compound  symmetry  system  theory  remark  result
In2S3/In2S3 bilayer with α-In2Se3-type layers, sixfold sides facing each other and stacking sequence AbBcA BaCcB  -  out-of-plane pressure of 2 GPa, stacking labeled bottom to top, anions in uppercase  HSE06-D3(BJ) on r²SCAN+rVV10 geometries  not checked against measurements; a layer's own planes slip at some shifts, so it may keep its form only by symmetry  electrostatic potential difference (vacuum above minus vacuum below) -8.2 mV
a-In–Ga–Zn–O with cation ratio In:Ga:Zn = 1:3:2  -  Ga atom (bonded to 4 O; 2.88 Å from the defect) at interstitial H (charge +1; as a hydroxyl; nearest metals Ga at 2.4 Å, Zn at 2.6 Å, Ga at 2.7 Å, Ga at 2.9 Å and Zn at 3.0 Å)  r²SCAN  not checked against measurements; a learned potential made the glass; without the cell's charged background, about 0.2 eV higher per unit of positive charge; with the core hole its sign may differ  initial-state Ga 1s core-level shift (CLS) from the mean Ga binding energy in the defect-free film 0.05 eV; initial-state contribution to the Ga 1s binding energy shift, referenced to the same atom with no defect present 0.14 eV
amorphous In2O3  -  O atom (bonded to 4 In at 2.12 to 2.27 Å), quenched structure 5, no defects  r²SCAN with semicore states  such values missed their lab check; a learned potential made the glass  ¹⁷O quadrupole coupling constant (C_Q) -1.40 MHz
H-terminated Ge(100)-(2×1) (one H per dimer atom)  -  C atom (in C2H6Ga; bonded to 3 H and Ga; one of 2 alike) of the adsorbed product of the step Ge-H* + GaMe3 → Ge-GaMe2* + CH4, adsorption density 0.78 nm⁻²  PBEsol ΔSCF on r²SCAN+rVV10 geometries  its lab check passed, but had no case like this; the product may have lower forms  C 1s core-level binding energy (CLBE, from the surface's pre-adsorption vacuum level, aligned to one measured peak) 288.45 eV
aluminum antimonide (AlSb)  #216  substitutional Te on the Sb site at the Sb-core 90° Shockley partial, Burgers vector 1/6⟨112⟩, line along ⟨110⟩, glide plane (111), core structure: glide set, with the double-period reconstruction, one defect per 17.5 Å of line  r²SCAN  this method missed its lab check in Si; the core shifts or is rebuilt, so it depends on the defects' spacing; includes the potential of a charged line, which depends on the cell  E_b to the dislocation (E_b > 0 attractive), E_F at midgap, q_core = -2, q_bulk = +1 1.17 eV; binding energy to the dislocation in charge state +1 (positive = attractive) -0.11 eV
Al-terminated Al3Ta(110) with 6.5 Al per nm² preadsorbed plus adsorbed atomic Ta  -  in-plane cell area 1.4 nm²  RPBE//rev-vdW-DF2  the same calculation in rev-vdW-DF2 missed its lab check on clean surfaces; an adsorbed state may be short-lived  E_f vs. bulk Ta 1.50 eV; shift in adsorption energy vs. the clean surface (positive if weaker) -0.53 eV
N on O's site near the interface of monoclinic HfO2(001) on amorphous SiO2  -  m-HfO2, d = 0.5 Å from interface 2, site with 2 Hf and 1 Si neighbours  HISS  one site in one model; shallow levels aren't counted  lowest-energy charge state with the Fermi level at the valence-band maximum of monoclinic HfO2 2 e; stable charge state at E_F = E_CBM of monoclinic HfO2 -1 e
bare Ag(111) surface  -  ordered monolayer of the thiol C11H24OS (R-SH → RS* + ½ H2, R = 11-hydroxyundecyl), Γ = 5.56 molecules nm⁻², 2/cell  rev-vdW-DF2  without the metal adatoms that real thiolates bind  number of gauche dihedrals in the tail chains 0 per cell; ⟨N_bonds⟩ (molecule–surface) 3 per molecule; average S–Ag bond length (molecule–surface) 2.64 Å
third transition state in the aqueous cleavage of the Si-P bond of SiF3-PH2 (a cluster model of phosphorus-doped silicon) by HF2⁻  -  3 further explicit waters, etchant at 1 mol/L, associative path; at this point: 2 H transfers  ωB97M-V/SMD//B3LYP-D4  -  Si(central)–P(leaving) Wiberg index 0.64; IAO net charge q(Si) of the central atom 1.84 e; IAO charge on the leaving P -0.17 e
isolated Co adatom on Ru(0001) with 25% Mo in the top layer  -  -  transition-state theory on PBEsol with r²SCAN+rVV10's prefactor  not checked against measurements; the added element's arrangement is assumed  site-to-site jump frequency per path along the easiest direction at 25 °C 880000 s⁻¹; site-to-site jump frequency per path along the easiest direction at 100 °C 1.8e+07 s⁻¹; site-to-site jump frequency per path along the easiest direction at 250 °C 5.6e+08 s⁻¹; site-to-site jump frequency per path along the easiest direction at 400 °C 3.8e+09 s⁻¹
antiferroelectric lead zirconate  -  Cr substituting for Zr (Cr_Zr), μ_i = μ_i(pure element) for every species  HSE06  a hybrid suits this metal reservoir poorly; not checked against measurements  formation energy (E_F = E_g/2) 4.43 eV; most stable charge state with the Fermi level at midgap -1 e; formation energy (charge +2, Fermi level at VBM) 4.56 eV; formation energy (charge +1, Fermi level at VBM) 4.84 eV; formation energy (charge 0, Fermi level at VBM) 5.54 eV; formation energy (charge -1, Fermi level at VBM) 6.39 eV
hydroxylated m-HfO2(001) (7.6 bridging OH nm⁻²)  -  reaction O-H* + O-SiH3* → (O)2SiH2* + H2 (later ligand exchange; following O-H* + SiH3(NiPr2) → O-SiH3* + HNiPr2; the grafted Si is bonded to one O of the surface), in-plane supercell area of 1.06 nm²  r²SCAN+rVV10  not checked against measurements; may be largely strain  E(separated products) − E(initial state) 0.10 eV; ΔE_rxn to the adsorbed products, prior to product desorption 0.08 eV; ΔE_des (gaseous product) 0.02 eV
polar o-Hf0.25Zr0.75O2 with 6.25% of the cations replaced by Al and 1.56% of the O sites left vacant as compensation  -  at zero stress, single quasirandom Zr23Hf7Al2O63 supercell without domain walls, tensor axes: 1 long axis, 3 along P (P = 0 in fluorite)  r²SCAN+rVV10  not checked against measurements; functionals disagree widely  e33 -1.37 C m⁻²
C-type yttrium oxide  -  Ni substituting for Y (Ni_Y), on Y bonded to 6 O at 2.28 Å on average, magnetization 2 μB per cell at charge -1 and 1 μB per cell at charge -2, not the lowest-energy form at charge -1  r²SCAN + one-dimensional multiphonon theory with HSE06 coupling  one vibration describes it poorly; the host also self-traps holes; from an extrapolated curve; other routes probably dominate; such values missed their lab check badly, and real capture can be far faster  direct NMP hole capture cross section, 300 K, charge state -2 1.5e-22 cm²
NH2/NH-terminated β-Si3N4(0001) (6.0 and 6.0 nm⁻², respectively)  -  one impact of a neutral 25 eV Ar atom, incident along the normal, on a line that passes 1.55 Å from H 0.1 Å above the top and 0.40 Å from H 0.8 Å below the top, slab at 0 K, depths below the host's highest atom, negative above it  r²SCAN molecular dynamics  one trajectory, not a mean  projectile depth at 1.2 fs -2.68 Å; projectile depth at 7.1 fs -2.03 Å; projectile depth at 13 fs -1.38 Å; projectile depth at 19 fs -0.75 Å; projectile depth at 26 fs -0.10 Å; projectile depth at 28.7 fs 0.10 Å
SiO2 on Si(111) (model 2)  -  O atom (bonded to 2 Si at 1.61 to 1.63 Å with an angle of 142°; 3.0 Å from the defect's centre; 1.3 Å into the amorphous SiO2 from the interface) at a Si dangling bond (backed by three O) (charge 0; spin moment 1 μB; 1.2 Å into the amorphous SiO2 from the interface) in a stack  HSE06 ΔSCF  atoms' shifts narrowly missed their lab check; one small model of the interface; the mean of any spin-split line  O 1s core-level shift (CLS) referenced to the same atom in the defect-free cell 0.00 eV
a-In-Zn-O (cation ratio In:Zn = 1:1)  -  O atom (bonded to 2 In and 2 Zn; 3.08 Å from the defect) at an O vacancy (charge 0; the missing O was bonded to 1 In and 3 Zn; nearest metals In at 1.9 Å, Zn at 2.0 Å, Zn at 2.3 Å, Zn at 2.4 Å and In at 2.9 Å)  LAK on r²SCAN geometries  such values missed their lab check; a learned potential made the glass; it may ionize in a larger cell  ¹⁷O quadrupole coupling constant (C_Q) 2.81 MHz
gaseous SbCl2(NEt2)  -  name: dichloro(diethylamido)antimony  binary-encounter-Bethe (BEB) theory on Hartree-Fock orbitals with an ωB97M-V threshold  not checked against measurements  electron energy E_max at peak ionization cross section 72 eV
single Ag adatom on clean Si(100)-p(2×2) with buckled dimers  -  -  PBEsol  the same calculation in r2SCAN+rVV10 missed its lab check on barriers; the search for paths was incomplete  E_a for hopping along the fast-diffusion direction 0.419 eV; second-lowest directional hopping barrier for surface diffusion 0.586 eV
lutetium-doped tetragonal HfO2 (space group P42/nmc) with Lu on 6.25% of its cation sites and compensating vacancies on 1.56% of its O sites  -  -2% biaxial strain relative to the polar phase's (001) plane, lowest-energy orientation for this phase, one Hf30Lu2O63 SQS cell  PBEsol  not checked against measurements  shortest axis of the pseudocubic unit cell 4.928 Å; median of the three pseudocubic lattice parameters 5.102 Å; longest edge of the pseudocubic cell 5.131 Å
monolayer MoS2, with one top S in 16 missing  -  etch step CHF3(g) → CHF2 (on 1 S) + F (on 2 Mo) (CHF3 breaking its C-F bond), surface area of 1.40 nm² per cell  r²SCAN+rVV10  not checked against measurements  E_product − E_reactants for the same dissociation (reactants separated, product the lowest in energy found and possibly bonded otherwise than written) 0.70 eV
clean Mo(110) surface after addition of 1.2 S/nm²  -  recoil ejection of Mo from the surface, outward normal recoil of Mo (10 Mo-Mo, 1 Mo-S surface bonds, depth 1.66 Å below the top atom), cell area 0.84 nm², 0 K  RPBE on r²SCAN geometries  the same calculation in r2SCAN missed its lab check on differences between elements' cohesive energies  ΔE for removal of neutral Mo to infinity (all atoms frozen) 7.05 eV
adsorbed CO2 on the Al/Cu-terminated (001) facet of the η2 phase of CuAl (lattice parameters a > c > b)  -  -  r²SCAN+rVV10//rev-vdW-DF2  the same calculation in rev-vdW-DF2 missed its lab check on binding energies  ΔG of adsorption at 200 °C and a pressure of 10 Pa, harmonic adsorbate model -0.44 eV; ΔG of adsorption at 300 °C and a pressure of 10 Pa, harmonic adsorbate model -0.19 eV; ΔG of adsorption at 400 °C and a pressure of 10 Pa, harmonic adsorbate model 0.06 eV
bare Cu(111)  -  adsorbed product of the step SiH2Cl* → SiH2* + Cl* (earlier: SiH2Cl2 dissociates at its bond to Cl), coverage 1.14 per nm²  r²SCAN on r²SCAN+rVV10 geometries  the product may have lower forms  post-adsorption work function φ 4.94 eV